According to r²SCAN on HSE06 geometries, the Cl_{C}–Ga_{Si} complex in 4H-carborundum [P63mc] (4H polytype, charge -1, spin 1/2, on the hexagonal site of C and the hexagonal site of Si, about C1 symmetry, nucleus: Cl with 2 Si at 2.15 to 2.45 Å and 1 Ga at 2.32 Å, part of the defect, 2.45 Å from the atom with the most spin) has a ³⁵Cl nuclear quadrupole coupling constant e²qQ/h of -17.2 MHz and an integrated spin magnetization in the atom's Voronoi volume of 0.018 electrons.